the reaction acac* + H2O* → Hacac* + OH* on Ru(10-11) (Hacac: acetylacetone (enol), acac: acetylacetonate) was studied in harmonic transition-state theory on optB88-vdW//rev-vdW-DF2 (remark: the same calculation in rev-vdW-DF2 missed its lab check on barriers; the saddle is mainly another motion than the bond's breaking), where its common logarithm of the rate constant of the forward reaction in s⁻¹ per site, at 200 °C and unit coverages equals 6.9, its common logarithm of the rate constant of the forward reaction in s⁻¹ per site, at 300 °C and unit coverages equals 7.8, its common logarithm of the rate constant of the forward reaction in s⁻¹ per site, at 400 °C and unit coverages equals 8.3 and its log10 of the reverse rate constant in s⁻¹ at 300 °C, per site at unit coverages equals 9.1. Within harmonic transition-state theory on optB88-vdW//rev-vdW-DF2, the dissociation of adsorbed AlCl4 into adsorbed AlCl3 and Cl on the Al/Ni-terminated NiAl(110) surface (remark: the same calculation in rev-vdW-DF2 missed its lab check on barriers) is found to have a log10 of the forward rate constant in s⁻¹ at 200 °C of 3.4, a log10 of the forward rate constant in s⁻¹ at 300 °C of 5.0, a log10 of the forward rate constant in s⁻¹ at 400 °C of 6.1 and a log10 of the reverse rate constant in s⁻¹ at 300 °C, per site at unit coverages of 2.3. the reaction Ni(acac)* + H* → Ni* + Hacac* on Ni/Si-terminated NiSi(111) (Hacac: acetylacetone (enol), acac: acetylacetonate) was studied in harmonic transition-state theory on r2SCAN+rVV10//rev-vdW-DF2 (remark: the same calculation in rev-vdW-DF2 missed its lab check on barriers; the barrier may be far too high, as the path may not begin at the reactant's lowest pose), where its common logarithm of the rate constant of the forward reaction in s⁻¹ per site, at 200 °C and unit coverages equals -4.5, its common logarithm of the rate constant of the forward reaction in s⁻¹ per site, at 300 °C and unit coverages equals -1.1, its common logarithm of the rate constant of the forward reaction in s⁻¹ per site, at 400 °C and unit coverages equals 1.2 and its log10 of the reverse rate constant in s⁻¹ at 300 °C, per site at unit coverages equals 7.4. Within harmonic transition-state theory on optB88-vdW//rev-vdW-DF2, the reaction MoO2(CH3)F* + H* → MoO2F* + CH4* on Mo(110) (remark: the same calculation in rev-vdW-DF2 missed its lab check on barriers; the saddle is only one stage's, and another may be higher; DFT didn't follow the whole path) is found to have a common logarithm of the rate constant of the forward reaction in s⁻¹ per site, at 200 °C and unit coverages of 5.9, a common logarithm of the rate constant of the forward reaction in s⁻¹ per site, at 300 °C and unit coverages of 7.3, a common logarithm of the rate constant of the forward reaction in s⁻¹ per site, at 400 °C and unit coverages of 8.3 and a log10 of the reverse rate constant in s⁻¹ at 300 °C, per site at unit coverages of 5.1.